DFT results

When W<sub>3</sub>Mo<sub>2</sub>N<sub>5</sub> in P-6m2 is calculated with PBEsol, the formation energy is -0.38 eV per atom.
Experimentally, AgGaSe2 (I-42d) has a formation enthalpy of -239.4 kJ/mol, or -0.6203 eV/atom (298 K, EMF). We ran HSE06 on chalcopyrite AgGaSe2 in I-42d (remark: doubtful: it includes the strain energy of another functional's geometry) and found that its formation energy is -0.58 eV per atom.
We ran MS1 on Ir<sub>3</sub>Ti<sub>2</sub>Ca in P4/mmm (remark: doubtful: it includes the strain energy of another functional's geometry) and found that its formation energy is -0.71 eV per atom.
When layered LiRhO2 in R-3m is calculated with WC (remark: doubtful: it includes the strain energy of another functional's geometry), the formation energy is -1.27 eV per atom.
When RuNbVTa in P4mm is calculated with r2SCAN, the formation energy is -0.24 eV per atom.
We ran PBEsol on InEu<sub>3</sub>O in Pm-3m and found that its formation energy is -1.46 eV per atom.
When ZnHfO3 in R3c is calculated with r2SCAN, the formation energy is -2.86 eV per atom.
We ran r2SCAN on TiHf<sub>3</sub>C<sub>4</sub> in Pmmm and found that its formation energy is -1.08 eV per atom.